compound  symmetry  case  method  remark  result
Mo<sub>2</sub>Nb<sub>4</sub>C<sub>5</sub>(10-1) surface  C2/m, No. 12  -  DFT-r2SCAN  -  E<sub>surf</sub> 1.69 J/m2
Nb<sub>4</sub>Li<sub>2</sub>O<sub>11</sub>  R3c, No. 161  -  DFT-HSE06  -  volume per atom 11.9 Å³/atom
Co3Mn10N13  C2/m  (20-3) surface  DFT-r2SCAN  -  E<sub>surf</sub> 1.30 J/m2
PbCs<sub>2</sub>Ge  I4<sub>1</sub>cd, No. 110  -  r²SCAN+rVV10  -  formation enthalpy -0.33 eV atom⁻¹
NiV2O6  R3  -  r²SCAN+U  -  formation enthalpy -2.02 eV atom⁻¹
Ga<sub>2</sub>CaN<sub>2</sub>  Pnnm, No. 58  -  DFT-r2SCAN  -  calculated density 5.11 g/cm3; decomposition energy (negative if stable) 108 meV per atom; E<sub>coh</sub> 4.14 eV atom⁻¹
Mg5Pd5Sb  P3m1  spin-orbit: if heavy  the Boltzmann equation for a metal (on r²SCAN's electron-phonon coupling, with PBEsol's spin-orbit correction)  -  ρ<sub>ph</sub>(300 K) from r2SCAN with any SOC correction 10.19 μΩ·cm; ρ<sub>ph</sub>(300 K) along the best-conducting direction (r2SCAN, SOC-corrected where applicable) 9.30 μΩ·cm; ratio of worst-direction to best-direction resistivity in r2SCAN, after any SOC correction 1.36; electron mean free path λ at 300 K (r2SCAN, with any SOC correction) 19.7 nm; τ<sub>Drude</sub>(300 K) 21.8 fs; electrical resistivity of a square nanowire 8 nm wide at 300 K (r2SCAN, with any SOC correction) 23.8 μΩ·cm
A15 W3Si  Pm-3n  (321) surface  DFT-r2SCAN  -  E<sub>surf</sub> 2.91 J/m2
P<sub>2</sub>Te<sub>2</sub>S  R-3m, No. 166  -  HSE06+D3  without LO-TO splitting  highest Γ-point phonon frequency 360 cm⁻¹
Cu<sub>3</sub>Li<sub>2</sub>K<sub>2</sub>Ge<sub>2</sub>C<sub>6</sub>  P-3m1, No. 164  -  DFT-PBEsol  -  calculated density 3.59 g/cm3; decomposition energy (negative if stable) 40 meV per atom; Fermi-level density of states 0.24 per eV per atom
Cu4B4TeSe7  P1  -  DFT-HSE06  -  computed bandgap energy 2.48 eV
Ag<sub>2</sub>BaO<sub>2</sub>(100) surface  I4<sub>1</sub>/amd, No. 141  -  DFT-r2SCAN  -  E<sub>surf</sub> 0.56 J/m2